Calculations on the gas-phase reaction Ir(iPr-amd)(C2H4)2 + NH3 → Ir(NH2)(C2H4)2 + HiPr-amd (iPr-amd: N,N'-diisopropylacetamidinato) with PBE0-D3(BJ) (remark: not checked against measurements) yield a heat of reaction at 298 K (ΔH, negative if exothermic) of 132.6 kJ mol⁻¹ and a reaction entropy ΔSr (298 K, 1 bar) of 68 J/(mol K).